DFT results

amorphous SiO$_2$ with 4.1 OH per 100 Å² of surface, reaction O-H* + SiH3Cl → O-SiH3* + HCl, surface cell area 1.45 nm², p = 10 Pa by transition-state theory on rev-vdW-DF2//r2SCAN+rVV10 (remark: not checked against measurements; one patch of a glass that a learned potential made; the reference surface relaxed to a lower form; the slab has a lower form) => Arrhenius desorption energy E$_{des}$ of the gaseous product, T = 250 °C 0.31 eV, log10 of the rate coefficient for desorption of the gaseous product in s⁻¹ at 250 °C 12.2